With r²SCAN, we obtain for P substituting for Sb in SbTe5 (P2/m) (1 in 4) (remark: doubtful: the cells may differ in a second way, such as a distortion that only some of them made, so their differences needn't come from the stated change) a substitutional energy of 0.6 eV.